Computed values

reaction Rh(MeCp)(chd)* → Rh(cyclo[C(CH2)CHCHCHCH])(chd)* + H* on Rh(211) precovered with 11.2 H per nm², 1.78 nm² cell, chd: 1,3-cyclohexadiene by harmonic transition-state theory on r2SCAN+rVV10//rev-vdW-DF2 (remark: the same calculation in rev-vdW-DF2 missed its lab check on clean surfaces' barriers; an adsorbate's ring lies on the surface, and has nearly left its metal; the saddle has no imaginary mode on a rigid slab; the slab's lower magnetic state isn't used; may be too fast, as any rise to the separated fragments isn't counted) => base-10 logarithm of the forward reaction rate constant in s⁻¹ at 200 °C 5.8, base-10 logarithm of the forward reaction rate constant in s⁻¹ at 300 °C 6.9, base-10 logarithm of the forward reaction rate constant in s⁻¹ at 400 °C 7.7
the reaction Hf(cyclo[CCHCHCHCH])Cp(NH)Cl* → HfCp(NH)Cl* + cyclo[CCHCHCHCH]* on Hf/N-terminated HfN(100) by harmonic transition-state theory on r2SCAN+rVV10//rev-vdW-DF2 (remark: the same calculation in rev-vdW-DF2 missed its lab check on barriers; DFT didn't follow the whole path) => base-10 logarithm of the forward reaction rate constant in s⁻¹ at 200 °C 3.2, base-10 logarithm of the forward reaction rate constant in s⁻¹ at 300 °C 4.8, base-10 logarithm of the forward reaction rate constant in s⁻¹ at 400 °C 5.8, log10(k_rev/s⁻¹) at 300 °C, per site at unit coverages 6.3
reaction Cu(CF3C(O)CC(CF3)O)(vtms)* → Cu(vtms)* + CF3C(O)CC(CF3)O* on Al/Cu-terminated θ-CuAl2(101), vtms: vinyltrimethylsilane, SiC5H12 by harmonic transition-state theory on optB88-vdW//rev-vdW-DF2 (remark: the same calculation in rev-vdW-DF2 missed its lab check on barriers; a bond is so stretched that an adsorbate may be little more than its pieces; the saddle has no imaginary mode on a rigid slab) => base-10 logarithm of the forward reaction rate constant in s⁻¹ at 200 °C 11.5, base-10 logarithm of the forward reaction rate constant in s⁻¹ at 300 °C 11.6, base-10 logarithm of the forward reaction rate constant in s⁻¹ at 400 °C 11.7
the reaction Ru(acac)2* → Ru(CH3C(O)CHC(CH2)O)(acac)* + H* on Al/Ru-terminated RuAl(110), acac: acetylacetonate by harmonic transition-state theory on RPBE//rev-vdW-DF2 => base-10 logarithm of the forward reaction rate constant in s⁻¹ at 200 °C 12.5, base-10 logarithm of the forward reaction rate constant in s⁻¹ at 300 °C 12.5, base-10 logarithm of the forward reaction rate constant in s⁻¹ at 400 °C 12.6, log10(k_rev/s⁻¹) at 300 °C, per site at unit coverages 13.1
the reaction SiH4* → SiH3* + H* on Si-terminated MnP-type RhSi(011) (axes b < a < c) precovered with 4.4 PF3 per nm², 1.58 nm² cell by harmonic transition-state theory on optB88-vdW//rev-vdW-DF2 (remark: the same calculation in rev-vdW-DF2 missed its lab check on clean surfaces' barriers; an adsorbed state may be short-lived; it may split as it lands; no saddle was found on the path) => base-10 logarithm of the forward reaction rate constant in s⁻¹ at 200 °C 10.5, base-10 logarithm of the forward reaction rate constant in s⁻¹ at 300 °C 10.7, base-10 logarithm of the forward reaction rate constant in s⁻¹ at 400 °C 10.9
reaction Ti(N(CH3)2)2Cl2* → Ti(N(CH3)2)Cl2* + N(CH3)2* on Si-terminated C54-TiSi2(111) precovered with 7.3 CH3 per nm², periodic surface cell of 1.36 square nanometres by harmonic transition-state theory on rev-vdW-DF2 (remark: this method missed its lab check on clean surfaces' barriers; the surface itself rearranges; the layer rearranges into a lower form than its reference; an adsorbed state may be short-lived; the layer has a lower arrangement that the search missed; counts from the reactant's rearranged layer; the top may be too high, as its layer is in a higher form than the reactant's; may include a further rebuilding of the surface; a lower path, on which other bonds change too, may exist; may be too fast, as any rise to the separated fragments isn't counted) => base-10 logarithm of the forward reaction rate constant in s⁻¹ at 200 °C -25.2, base-10 logarithm of the forward reaction rate constant in s⁻¹ at 300 °C -19.2, base-10 logarithm of the forward reaction rate constant in s⁻¹ at 400 °C -14.9
the reaction CHCCHC* → CCHC* + CH* on Ir(111) precovered with 5.8 O per nm², 1.03 nm² cell by harmonic transition-state theory on r2SCAN+rVV10//rev-vdW-DF2 (remark: the same calculation in rev-vdW-DF2 missed its lab check on clean surfaces' barriers; the barrier may be too high, as the path starts above the reactants' lowest state; the layer rearranges into a higher form than its reference, and a lower one may exist) => base-10 logarithm of the forward reaction rate constant in s⁻¹ at 200 °C -4.8, base-10 logarithm of the forward reaction rate constant in s⁻¹ at 300 °C -1.7, base-10 logarithm of the forward reaction rate constant in s⁻¹ at 400 °C 0.5, log10(k_rev/s⁻¹) at 300 °C, per site at unit coverages -1.9
reaction Ru(C6H6)(tmm)* → Ru(C6H6)* + tmm* on Ru(0001) precovered with 7.5 NH per nm², 1.59 nm² cell, tmm: trimethylenemethane by harmonic transition-state theory on optB88-vdW//rev-vdW-DF2 (remark: the same calculation in rev-vdW-DF2 missed its lab check on clean surfaces' barriers; the layer has a lower arrangement that the search missed; the barrier may be too high, as the path starts above the reactants' lowest state; may be too fast, as any rise to the separated fragments isn't counted) => base-10 logarithm of the forward reaction rate constant in s⁻¹ at 200 °C -9.8, base-10 logarithm of the forward reaction rate constant in s⁻¹ at 300 °C -6.0, base-10 logarithm of the forward reaction rate constant in s⁻¹ at 400 °C -3.4, log10 γ (reaction probability per gas-phase collision with the surface, no blocking by the layer, 300 °C) -15.9
the reaction AlH(N(CH3)2)* → Al(N(CH3)2)* + H* on Al/Cu-terminated η2-CuAl(001) (axes b < c < a) by harmonic transition-state theory on optB88-vdW//rev-vdW-DF2 (remark: the same calculation in rev-vdW-DF2 missed its lab check on barriers) => base-10 logarithm of the forward reaction rate constant in s⁻¹ at 200 °C 4.4, base-10 logarithm of the forward reaction rate constant in s⁻¹ at 300 °C 6.0, base-10 logarithm of the forward reaction rate constant in s⁻¹ at 400 °C 7.0, log10(k_rev/s⁻¹) at 300 °C, per site at unit coverages 8.0
reaction Co(tmeda)Cl* → CoCl* + tmeda* on Co/Si-terminated CoSi2(110), tmeda: tetramethylethylenediamine by harmonic transition-state theory on RPBE//rev-vdW-DF2 (remark: DFT didn't follow the whole path) => base-10 logarithm of the forward reaction rate constant in s⁻¹ at 200 °C 3.7, base-10 logarithm of the forward reaction rate constant in s⁻¹ at 300 °C 5.3, base-10 logarithm of the forward reaction rate constant in s⁻¹ at 400 °C 6.4, log10(k_rev/s⁻¹) at 300 °C, per site at unit coverages -0.2
the reaction cyclo[CH2CH2CHCHCH]* → CpH* + H* on Si-terminated Mo5Si3(110) by harmonic transition-state theory on optB88-vdW//rev-vdW-DF2 (remark: the same calculation in rev-vdW-DF2 missed its lab check on barriers) => base-10 logarithm of the forward reaction rate constant in s⁻¹ at 200 °C 7.3, base-10 logarithm of the forward reaction rate constant in s⁻¹ at 300 °C 8.2, base-10 logarithm of the forward reaction rate constant in s⁻¹ at 400 °C 8.9, log10(k_rev/s⁻¹) at 300 °C, per site at unit coverages 4.8
surface step Si3H8* → SiH3SiH2* + SiH3* on Si-terminated tetragonal WSi2(112) with a preadsorbed CH3 coverage of 4.8 nm⁻², periodic surface cell of 1.24 square nanometres by harmonic transition-state theory on optB88-vdW//rev-vdW-DF2 (remark: the same calculation in rev-vdW-DF2 missed its lab check on clean surfaces' barriers; the barrier may be too high, as the path starts above the reactants' lowest state; the layer rearranges into a higher form than its reference, and a lower one may exist; DFT didn't follow the whole path) => base-10 logarithm of the forward reaction rate constant in s⁻¹ at 200 °C -6.7, base-10 logarithm of the forward reaction rate constant in s⁻¹ at 300 °C -3.5, base-10 logarithm of the forward reaction rate constant in s⁻¹ at 400 °C -1.2, log10 γ (reaction probability per gas-phase collision with the surface, no blocking by the layer, 300 °C) -16.3
the reaction NiCl2* + Si* → NiCl* + SiCl* on Ni/Si-terminated NiSi(111) precovered with 2.6 Si per nm², 1.16 nm² cell by harmonic transition-state theory on rev-vdW-DF2 (remark: this method missed its lab check on clean surfaces' barriers; it may split as it lands; may be too fast, as any rise to the separated fragments isn't counted) => log10 of the forward reaction rate per site in s⁻¹ at unit coverages and 200 °C 7.9, log10 of the forward reaction rate per site in s⁻¹ at unit coverages and 300 °C 8.7, log10 of the forward reaction rate per site in s⁻¹ at unit coverages and 400 °C 9.3
elementary step Al(C2H5)3Cl(ads) + ZrCl3(ads) → Al(C2H5)2Cl(ads) + Zr(C2H5)Cl3(ads) on Al-terminated D0_23 ZrAl3(110) by harmonic transition-state theory on r2SCAN+rVV10//rev-vdW-DF2 (remark: the same calculation in rev-vdW-DF2 missed its lab check on barriers; the saddle is only one stage's, and another may be higher; DFT didn't follow the whole path) => log10 of the forward reaction rate per site in s⁻¹ at unit coverages and 200 °C 8.4, log10 of the forward reaction rate per site in s⁻¹ at unit coverages and 300 °C 9.0, log10 of the forward reaction rate per site in s⁻¹ at unit coverages and 400 °C 9.4, log10(k_rev/s⁻¹) at 300 °C, per site at unit coverages -0.4
Si3H8* → SiH3SiHSiH3* + H* step on a CoSi(100) slab with Co/Si termination and 0.6 iPr-dad per nm² already adsorbed, 1.56 nm² cell, iPr-dad: 1,4-diisopropyl-1,4-diazabutadiene by harmonic transition-state theory on r2SCAN+rVV10//rev-vdW-DF2 (remark: the same calculation in rev-vdW-DF2 missed its lab check on clean surfaces' barriers; an adsorbate has partly split; an adsorbed state may be short-lived; it may split as it lands; the slab's lower magnetic state isn't used) => base-10 logarithm of the forward reaction rate constant in s⁻¹ at 200 °C 10.1, base-10 logarithm of the forward reaction rate constant in s⁻¹ at 300 °C 10.7, base-10 logarithm of the forward reaction rate constant in s⁻¹ at 400 °C 11.1
dissociation of SiHBr3* into SiHBr2* and Br* on the Si-terminated HfSi(210) surface (lattice parameters b < c < a) by harmonic transition-state theory on rev-vdW-DF2 (remark: this method missed its lab check on barriers; the barrier may be too low, as DFT didn't follow the whole path; it probably has a faster way to split) => base-10 logarithm of the forward reaction rate constant in s⁻¹ at 200 °C 11.5, base-10 logarithm of the forward reaction rate constant in s⁻¹ at 300 °C 11.7, base-10 logarithm of the forward reaction rate constant in s⁻¹ at 400 °C 11.8, log10(k_rev/s⁻¹) at 300 °C, per site at unit coverages 3.0, common logarithm of the reaction probability per molecule striking the surface from the gas at 300 °C 0.0